Ba₃P₁₄(010) (P2₁/c) on a NaI(100) (Fm-3m) substrate was studied in r²SCAN+rVV10 with HSE06 band edges, where its band offset VBM(Ba₃P₁₄) − VBM(NaI) equals 0.63 eV and its band offset CBM(Ba₃P₁₄) − CBM(NaI) equals -1.40 eV.
BeTe(110) (F-43m) on a CdSiAs₂(110) (I-42d) substrate was studied in r²SCAN+rVV10 with dielectric-dependent hybrid r²SCAN band edges (remark: not checked against measurements), where its band offset VBM(BeTe) − VBM(CdSiAs₂) equals -0.22 eV and its band offset CBM(BeTe) − CBM(CdSiAs₂) equals 0.96 eV.
Al₂TiO₅(011) (Cmcm) on a PbSe(111) (Fm-3m) substrate was studied in r²SCAN+rVV10 with HSE06 band edges, where its band offset VBM(Al₂TiO₅) − VBM(PbSe) equals -3.51 eV.
Within r²SCAN+rVV10 with HSE06 band edges, Nb₂O₅(100) (C2/c) on an AlF₃(0001) (R-3c) substrate is found to have a band offset VBM(Nb₂O₅) − VBM(AlF₃) of 3.82 eV and a band offset CBM(Nb₂O₅) − CBM(AlF₃) of -2.82 eV.
P4/nmm LaOBr(001) on P-3m1 TiS2(0001) was studied in r²SCAN+rVV10 with HSE06 band edges, where its band offset VBM(LaOBr) − VBM(TiS₂) equals -1.52 eV and its band offset CBM(LaOBr) − CBM(TiS₂) equals 2.89 eV.
Ag₂GeO₃(001) (P2₁2₁2₁) on an Ag₂O(110) (Pn-3m) substrate was studied in r²SCAN+rVV10 with HSE06 band edges, where its band offset VBM(Ag₂GeO₃) − VBM(Ag₂O) equals -0.42 eV and its band offset CBM(Ag₂GeO₃) − CBM(Ag₂O) equals -0.22 eV.
BaO(100) (Fm-3m) on a Ba₂MgWO₆(100) (Fm-3m) substrate was studied in r²SCAN+rVV10 with HSE06 band edges, where its band offset VBM(BaO) − VBM(Ba₂MgWO₆) equals 0.81 eV and its band offset CBM(BaO) − CBM(Ba₂MgWO₆) equals -0.25 eV.
Within r²SCAN+rVV10 with HSE06 band edges, CaMg₂As₂(10-11) (P-3m1) on a BeTe(110) (F-43m) substrate is found to have a band offset VBM(CaMg₂As₂) − VBM(BeTe) of 1.11 eV and a band offset CBM(CaMg₂As₂) − CBM(BeTe) of 0.57 eV.
Within r²SCAN+rVV10 with HSE06 band edges, RuGa₂(001) (Fddd) on an InSe(0001) (R3m) substrate is found to have a band offset VBM(RuGa₂) − VBM(InSe) of 1.18 eV and a band offset CBM(RuGa₂) − CBM(InSe) of 0.64 eV.
Within r²SCAN+rVV10 with HSE06 band edges, C2/c Nb2O5(100) on Cmc21 Ge2ON2(110) is found to have a band offset VBM(Nb₂O₅) − VBM(Ge₂ON₂) of -0.47 eV and a band offset CBM(Nb₂O₅) − CBM(Ge₂ON₂) of -0.83 eV.
CaPdF₆(12-32) (R-3) on a MgTe(10-10) (P6₃mc) substrate was studied in r²SCAN+rVV10 with HSE06 band edges, where its band offset VBM(CaPdF₆) − VBM(MgTe) equals -2.17 eV and its band offset CBM(CaPdF₆) − CBM(MgTe) equals -0.85 eV.
Na₂PtO₂(010) (Immm) on a BaHBr(001) (P4/nmm) substrate was studied in r²SCAN+rVV10 with HSE06 band edges, where its band offset VBM(Na₂PtO₂) − VBM(BaHBr) equals 0.89 eV and its band offset CBM(Na₂PtO₂) − CBM(BaHBr) equals 0.00 eV.
Within r²SCAN+rVV10 with HSE06 band edges, Pnnm InS(010) on I-42d AgInSe2(110) is found to have a band offset VBM(InS) − VBM(AgInSe₂) of -0.13 eV and a band offset CBM(InS) − CBM(AgInSe₂) of 0.87 eV.
Gd₂O₃(110) (Ia-3) on a Si₃N₄(10-10) (P31c) substrate was studied in r²SCAN+rVV10 with HSE06 band edges (remark: 4f levels left out), where its band offset VBM(Gd₂O₃) − VBM(Si₃N₄) equals -1.76 eV and its band offset CBM(Gd₂O₃) − CBM(Si₃N₄) equals -2.51 eV.
GeAsSe(001) (Pnna) on a KAlF₄(001) (P4/mbm) substrate was studied in r²SCAN+rVV10 with HSE06 band edges, where its band offset VBM(GeAsSe) − VBM(KAlF₄) equals 2.20 eV and its band offset CBM(GeAsSe) − CBM(KAlF₄) equals -5.22 eV.
GaSb(110) (F-43m) on an InGaAs₂(100) (P-4m2) [zincblende (110)] substrate was studied in r²SCAN+rVV10 with dielectric-dependent hybrid r²SCAN band edges (remark: not checked against measurements), where its band offset VBM(GaSb) − VBM(InGaAs₂) equals 0.59 eV and its band offset CBM(GaSb) − CBM(InGaAs₂) equals 0.57 eV.
Within r²SCAN+rVV10 with dielectric-dependent hybrid r²SCAN band edges, CuBr(100) (F-43m) on an AlGaAs₂(001) (P-4m2) [zincblende (100)] substrate, lattice match 4 (remark: not checked against measurements) is found to have a band offset VBM(CuBr) − VBM(AlGaAs₂) of -0.21 eV and a band offset CBM(CuBr) − CBM(AlGaAs₂) of 0.61 eV.
Within r²SCAN+rVV10 with HSE06 band edges, InSbS₃(001) (Pnma) on a Ta₂O₅(100) (C2/c) substrate is found to have a band offset VBM(InSbS₃) − VBM(Ta₂O₅) of 1.96 eV and a band offset CBM(InSbS₃) − CBM(Ta₂O₅) of -0.58 eV.
F-43m ZnS(110) on Pnnm OsSb2(110) was studied in r²SCAN+rVV10 with HSE06 band edges, where its band offset VBM(ZnS) − VBM(OsSb₂) equals -1.17 eV and its band offset CBM(ZnS) − CBM(OsSb₂) equals 1.35 eV.
La₂Si₂O₇(011) (P2₁/c) on a GaP(110) (F-43m) substrate was studied in r²SCAN+rVV10 with HSE06 band edges, where its band offset VBM(La₂Si₂O₇) − VBM(GaP) equals -2.43 eV and its band offset CBM(La₂Si₂O₇) − CBM(GaP) equals 2.31 eV.
Within r²SCAN+rVV10 with HSE06 band edges, Cu₂O(111) (Pn-3m) on a Mg₃Nb₆O₁₁(0001) (P-3m1) substrate is found to have a band offset VBM(Cu₂O) − VBM(Mg₃Nb₆O₁₁) of -0.82 eV and a band offset CBM(Cu₂O) − CBM(Mg₃Nb₆O₁₁) of -0.05 eV.
As₂Te₃(100) (C2/m) on an AlF₃(0001) (R-3c) substrate was studied in r²SCAN+rVV10 with HSE06 band edges, where its band offset VBM(As₂Te₃) − VBM(AlF₃) equals 6.92 eV and its band offset CBM(As₂Te₃) − CBM(AlF₃) equals -3.17 eV.
ZnSiO₃(110) (C2/c) on a ZnWO₄(010) (P2/c) substrate was studied in r²SCAN+rVV10 with HSE06 band edges, where its band offset VBM(ZnSiO₃) − VBM(ZnWO₄) equals -0.43 eV and its band offset CBM(ZnSiO₃) − CBM(ZnWO₄) equals 0.77 eV.
I-42d CuAlS2(103) on Pnma Sr2Ge(100) was studied in r²SCAN+rVV10 with HSE06 band edges, where its band offset VBM(CuAlS₂) − VBM(Sr₂Ge) equals -1.15 eV and its band offset CBM(CuAlS₂) − CBM(Sr₂Ge) equals 1.20 eV.